DFT results

At the PET-OMAD-S (machine-learned potential) level, Ga2Al2AsSb3 (Fmm2) (Aem2 order) shows a total energy with respect to the Pmm2-ordered phase of -3.118 meV atom⁻¹.
At the MS-B86bl level, MnFe3B4 (C2/c) (remark: doubtful: it includes the strain energy of another functional's geometry) shows a total energy with respect to the Pmm2-ordered phase of 4.869 meV atom⁻¹.
At the SCAN0 level, MgZnHg2SeTe3 (Amm2) (remark: doubtful: it includes the strain energy of another functional's geometry) shows a total energy with respect to the Pmm2-ordered phase of -0.999 meV atom⁻¹.